Calculated properties

ScPdB3 (P-6m2) / PBEsol / bulk modulus: 207 GPa